Simulation summary

barium iron fluoride (BaFeF<sub>5</sub>) in P2<sub>1</sub>/c, no. 14 (temperature: 300 K) was studied in r2SCAN+U, where its frequency at 50% cumulative lattice thermal conductivity for 100 nm grains equals 41 1/cm and its frequency at 90% cumulative lattice thermal conductivity for 100 nm grains equals 100 1/cm.
Within DFT-r2SCAN, lead zirconium titanium oxide (Pb<sub>3</sub>Zr<sub>2</sub>TiO<sub>9</sub>) in P3m1, no. 156 is found to have a minimum titanium–oxygen bond distance d<sub>min</sub> of 1.89 Å, a minimum zirconium–oxygen bond distance d<sub>min</sub> of 2.01 Å and a minimum lead–oxygen bond distance d<sub>min</sub> of 2.41 Å.
Hole-type charge carriers in AgSbTe<sub>2</sub> (silver antimony telluride) in R-3m, no. 166 was studied in r2SCAN with spin–orbit coupling (remark: The undoped crystal's own electrons and holes change the coefficient by 10 μV/K or more up to 10²¹ per cm³ at 300 K, up to 10²¹ at 600 K and up to 10²¹ at 900 K, and the second set's often at heavier doping and lower temperature too. Those values hang on the overlap, and on giving electrons and holes the same relaxation time. r2SCAN can close a real gap. HSE06 gives these bands no gap), where its thermoelectric power at 300 K and a carrier density of 1e+18 cm⁻³ equals 21 μV/K, its thermoelectric power at 300 K and a carrier density of 1e+19 cm⁻³ equals 21 μV/K, its thermoelectric power at 300 K and a carrier density of 1e+20 cm⁻³ equals 23 μV/K and its thermoelectric power at 300 K and a carrier density of 1e+21 cm⁻³ equals 21 μV/K.
Holes in Sr2TeF2 in I4/mmm was studied in r2SCAN with spin–orbit coupling, where its thermoelectric power at 900 K and a carrier density of 1e+18 cm⁻³ equals 779 μV/K, its thermoelectric power at 900 K and a carrier density of 1e+19 cm⁻³ equals 581 μV/K, its thermoelectric power at 900 K and a carrier density of 1e+20 cm⁻³ equals 382 μV/K and its thermoelectric power at 900 K and a carrier density of 1e+21 cm⁻³ equals 184 μV/K.